formula & space group & method & result \\
\hline
Mo3As(210) & Pm-3n & r²SCAN & γ_surf 1.67 J/m2 \\
Co2Sn5 & C2/c & r²SCAN & E_f 0.18 eV atom⁻¹ \\